r²SCAN run on an O vacancy with added H near the interface of amorphous Al2O3 on amorphous In3GaZn2O8, 1.3 Å into the amorphous Al2O3 from interface 1 (remark: one site in one model; shallow levels aren't counted; the passivant doesn't stay bonded at the defect; includes a wider rearrangement of the stack; its depth differs with its charge) finished: thermodynamically stable charge state for all Fermi levels in the gap of amorphous In₃GaZn₂O₈ = 3 e
HSE run on near-interface oxygen vacancy in a-HfO₂/a-In₃GaZn₂O₈, 3.4 Å into the amorphous HfO2 from interface 2, at a site bonded to 4 Hf (remark: one site in one model; shallow levels aren't counted; a lower structure may be missing) finished: thermodynamically stable charge state for all Fermi levels in the gap of amorphous In₃GaZn₂O₈ = 2 e